First-principles data

r2SCAN meta-GGA gives Be on Ga's site next to interstitial H in zinc-blende GaAs (F-43m) (charge 0) (remark: such values missed their lab check; one k-point can split like atoms by about 0.3 eV) an initial-state ΔBE(As 3d) vs. defect-free crystal (single atom at r = 2.4 Å from defect center) of 0.52 eV and a ΔEB(As 3d) relative to the perfect crystal (initial state, mean of 3 atoms 2.5 Å from the defect centre) of -0.21 eV. r2SCAN meta-GGA predicts that a complex of a zinc substitutional on gallium and an arsenic monovacancy in CuAu-type GaInAs2 (alternating In and Ga (001) planes (real alloy largely random), charge state +2) (remark: such values missed their lab check; one k-point can split like atoms by about 0.3 eV) has a ΔEB(As 3d) relative to the perfect crystal (initial state, mean of 2 atoms 2.9 Å from the defect centre) of 0.18 eV, an initial-state ΔBE(As 3d) vs. defect-free crystal (single atom at r = 3.1 Å from defect center) of 0.11 eV, a mean As 3d BE shift vs. defect-free bulk in the initial-state approximation (2 atoms 4.4 Å from the defect centre, lower-valued of 2 groups at this distance) of 0.56 eV, a mean As 3d BE shift vs. defect-free bulk in the initial-state approximation (2 atoms 4.4 Å from the defect centre, higher-valued of 2 groups at this distance) of 0.61 eV and a ΔEB(As 3d) relative to the perfect crystal (initial state, mean of 2 atoms 5.7 Å from the defect centre) of 0.56 eV.